Computed values

Q: What does HSE give for substitutional Cr in diamond (C) (charge 0, spin 1, about Td symmetry, nucleus: C with 4 C at 1.54 to 1.55 Å, 4.38 Å from the atom with the most spin, mean of 12 alike)?
A: The isotropic ¹³C hyperfine coupling constant is 0.27 MHz, the anisotropic ¹³C HFC A$_{aniso}$ (A∥ = A$_{iso}$ + 2A_aniso) is 0.22 MHz and the local spin population from Voronoi analysis is 0.000 electrons.